Compound; Method; Shortest Si–Hf bond length between adsorbate and surface [Å]; Shortest H–Hf bond length between adsorbate and surface [Å]; Longest Si–H bond in the adsorbed species [Å]
SiH₄/HfSi(210) (Si termination, lattice parameters b < c < a); rev-vdW-DF2; 2.82; 1.98; 1.66